Computed values

PET-MAD-S 1.6 (machine-learned potential) run on tetragonal Cu₃Au₄ in I4/mmm (remark: doubtful: it relaxed to a cell whose proportions differ from the given one's by over 8%) finished: bulk modulus = 125 GPa